Simulation summary

## NaNb6Se8 (space group P-3), metal: Na, role: anode
r2SCAN results
average voltage vs. Na down to 0.05 V: 0.97 V
specific capacity for sodium down to 0.05 V: 332 mAh/g
volume expansion on discharge to 0.05 V vs. Na metal: 137 %